Simulation summary

thermal ALD of Ni on Ni(111) from Ni(acac)2, then H2O, doses: 10 Pa for 2 s then 100 Pa for 10 s, with 5 s purges, acac: acetylacetonate
functional: a mean-field microkinetic model on rev-vdW-DF2 (worse than guessing on published processes)
remark: this model missed its lab check; may miss an oxide, with no Hubbard U; the model has no sink for the precursor's carbon, so any that stays limits growth; rests on which adsorbates are assumed to crowd each other; the precursor may go on decomposing, so the real window may end far lower; the film may be impure
lower bound of the atomic layer deposition temperature window, scanned over 50–400 °C: 250 °C